- amorphous oxide with a metal composition of In:Ga:Zn = 4:2:3, Zn atom (bonded to 4 O at 1.92 to 2.02 Å), defect-free quenched configuration #4: r2SCAN with semicore states (remark: such values missed their lab check; a learned potential made the glass) quadrupole coupling C_Q of ⁶⁷Zn 36.8 MHz
- In-Zn-O in the amorphous phase (In:Zn at. ratio 1:1), Zn atom (bonded to 4 O; 2.51 Å from the defect) at interstitial H (charge +1; as a hydroxyl; nearest metals In at 2.3 Å, Zn at 2.5 Å, In at 2.6 Å, In at 2.6 Å and In at 2.9 Å): HSE06 on r2SCAN geometries (remark: such values missed their lab check; a learned potential made the glass) quadrupole coupling C_Q of ⁶⁷Zn -21.0 MHz
- amorphous InGaZnO4, Zn atom (bonded to 4 O; 3.72 Å from the defect) at interstitial H (charge -1; as H on metal; nearest metals Zn at 1.7 Å, Zn at 1.7 Å, Zn at 2.6 Å, Zn at 2.8 Å and Zn at 3.3 Å): LAK on r2SCAN geometries (remark: such values missed their lab check; a learned potential made the glass; usually not the lowest form at this charge; includes a lasting rearrangement of the glass) quadrupole coupling C_Q of ⁶⁷Zn 34.0 MHz
- amorphous oxide with a metal composition of In:Ga:Zn = 5:1:3, Zn atom (bonded to 4 O at 1.89 to 2.10 Å), defect-free quenched configuration #4: LAK on r2SCAN geometries (remark: such values missed their lab check; a learned potential made the glass) quadrupole coupling C_Q of ⁶⁷Zn -26.9 MHz